DFT results

[r²SCAN+U] tetragonal BiMnO4 in I41/a, #88: Mn-site μ_spin magnitude (incl. SOC) = 1.59 μB
[r²SCAN+rVV10] monoclinic C4H4N2 in P21/c, #14: electron effective mass along the b axis = 2.6 m₀, [101]-direction electron mass = 17 m₀, [10−1]-direction electron mass = 22 m₀